DFT results

Calculations on the reaction OH* + EtOH → OEt* + H2O (EtOH = ethanol) on a-SiO$_{2}$ with an OH site density of 4.1 sites/nm² (cell footprint 1.45 nm², gas pressure set to 10 Pa) with transition-state theory on ωB97M-V//r2SCAN+rVV10 (remark: r2SCAN+rVV10 missed its lab check on sticking probabilities; a higher saddle may lie on the way; one patch of a glass that a learned potential made; the saddle covers only part of the step; the slab has a lower form) yield a Arrhenius activation energy of the reaction from the adsorbed state (250 °C) of 1.32 eV, a log10 of the rate constant of the reaction from the adsorbed state in s⁻¹ (250 °C) of -1.2, a log10 of the reverse rate constant in s⁻¹ (250 °C) of 4.2 and a log10 of the reaction probability per collision (250 °C) of -9.9.